Computed values

Heusler MgNi2Sb / PBEsol / C44 74.45 GPa / Poisson's ratio from the Hill-averaged bulk and shear moduli 0.337 / longitudinal sound speed in the polycrystalline material 4.967 km/s / vt (polycrystal) 2.463 km/s / Debye temperature ΘD from the average sound velocity 340.0 K
NiHgC6N6 (Fm-3m) / HSE06 / C44 4.44 GPa / Poisson's ratio from the Hill-averaged bulk and shear moduli 0.432 / longitudinal sound speed in the polycrystalline material 5.027 km/s / vt (polycrystal) 1.734 km/s / Debye temperature ΘD from the average sound velocity 208.0 K
Fe7Ga (I4/mmm) / PET-OMat-S (machine-learned potential) / C44 111.0 GPa / Poisson's ratio from the Hill-averaged bulk and shear moduli 0.288 / longitudinal sound speed in the polycrystalline material 5.148 km/s / vt (polycrystal) 2.808 km/s / Debye temperature ΘD from the average sound velocity 410.2 K
MgZn5Se2Te4 (P3m1), at the lattice parameters of MgCd5Se2Te4 / PET-OMat-S (machine-learned potential) / C44 14.21 GPa / Poisson's ratio from the Hill-averaged bulk and shear moduli 0.188 / longitudinal sound speed in the polycrystalline material 2.906 km/s / vt (polycrystal) 1.802 km/s / Debye temperature ΘD from the average sound velocity 182.9 K
Rb2CaSnTe4 (I-42m) / PET-OMAD-S+D3(BJ) (machine-learned potential) / C44 11.25 GPa / Poisson's ratio from the Hill-averaged bulk and shear moduli 0.280 / longitudinal sound speed in the polycrystalline material 2.823 km/s / vt (polycrystal) 1.560 km/s / Debye temperature ΘD from the average sound velocity 161.0 K
Co4CdIn3 (P4/mmm), at the lattice parameters of Co4ZnIn3 / PET-OMat-S (machine-learned potential) / C44 98.05 GPa / Poisson's ratio from the Hill-averaged bulk and shear moduli 0.329 / longitudinal sound speed in the polycrystalline material 5.004 km/s / vt (polycrystal) 2.524 km/s / Debye temperature ΘD from the average sound velocity 346.5 K
CdHgZn3Se5 (R3m) / Stillinger-Weber (force field) / C44 21.90 GPa / Poisson's ratio from the Hill-averaged bulk and shear moduli 0.307 / longitudinal sound speed in the polycrystalline material 3.997 km/s / vt (polycrystal) 2.109 km/s / Debye temperature ΘD from the average sound velocity 241.1 K
BeCd3S2Te2 (R3m) / SG4 / C44 11.85 GPa / Poisson's ratio from the Hill-averaged bulk and shear moduli 0.357 / longitudinal sound speed in the polycrystalline material 3.787 km/s / vt (polycrystal) 1.784 km/s / Debye temperature ΘD from the average sound velocity 201.3 K
Hf5RhIr4 (P4/mmm) / MACE-MPA-0 (machine-learned potential) / C44 61.83 GPa / Poisson's ratio from the Hill-averaged bulk and shear moduli 0.430
LuHBrI (P-3m1) / PET-MAD-S 1.6+D3(BJ) (machine-learned potential) / C44 9.37 GPa / Poisson's ratio from the Hill-averaged bulk and shear moduli 0.227
YCo2NiGa4 (R-3m) / SevenNet-l3i5 (machine-learned potential) / C44 38.15 GPa / Poisson's ratio from the Hill-averaged bulk and shear moduli 0.355 / longitudinal sound speed in the polycrystalline material 4.527 km/s / vt (polycrystal) 2.145 km/s / Debye temperature ΘD from the average sound velocity 290.9 K
Cd3HgZn4S8 (R3m) / PET-OMat-S (machine-learned potential) / C44 20.81 GPa / Poisson's ratio from the Hill-averaged bulk and shear moduli 0.322 / longitudinal sound speed in the polycrystalline material 4.348 km/s / vt (polycrystal) 2.226 km/s / Debye temperature ΘD from the average sound velocity 260.4 K
TaWMo2C4 (P3m1) / MACE-MPA-0 (machine-learned potential) / C44 111.0 GPa / Poisson's ratio from the Hill-averaged bulk and shear moduli 0.328 / longitudinal sound speed in the polycrystalline material 7.070 km/s / vt (polycrystal) 3.575 km/s / Debye temperature ΘD from the average sound velocity 543.2 K
CuTlS2 (P-4m2) / PBEsol+D3(BJ) / C44 28.79 GPa / Poisson's ratio from the Hill-averaged bulk and shear moduli 0.370 / longitudinal sound speed in the polycrystalline material 3.970 km/s / vt (polycrystal) 1.804 km/s / Debye temperature ΘD from the average sound velocity 219.0 K
TlErS2 (P63/mmc) / PET-OMat-S (machine-learned potential) / C44 19.72 GPa / Poisson's ratio from the Hill-averaged bulk and shear moduli 0.278 / longitudinal sound speed in the polycrystalline material 3.358 km/s / vt (polycrystal) 1.861 km/s / Debye temperature ΘD from the average sound velocity 208.4 K
Ba3Sc2O7 (I4/mmm) / MACE-MPA-0 (machine-learned potential) / C44 29.22 GPa / Poisson's ratio from the Hill-averaged bulk and shear moduli 0.316 / longitudinal sound speed in the polycrystalline material 5.280 km/s / vt (polycrystal) 2.739 km/s / Debye temperature ΘD from the average sound velocity 361.2 K